DFT results

| Compound | Case | Method | Remark | C_Q (e²qQ/h) of ¹¹⁵In [MHz] | EFG asymmetry parameter η |
|---|---|---|---|---|---|
| low-density a-InGaZnO4 (ρ = 5.53 g/cm³) | In atom (with a share of the trapped electrons; neighbours O at 2.05, 2.14 and 2.18 Å; nearest metal In at 2.93 Å; 2.65 Å from the defect) at an O vacancy holding one H (charge -1; as H on metal; the missing O was bonded to 3 In and 1 Ga; nearest metals Ga at 2.0 Å, In at 2.2 Å, In at 2.3 Å, In at 2.7 Å and In at 3.0 Å) | HSE06 on r²SCAN geometries | such values missed their lab check, which had only other elements; a learned potential made the glass; metals trap two of the electrons, and in HSE06 such forms are almost never as stable as charge +1 | 195 | 0.65 |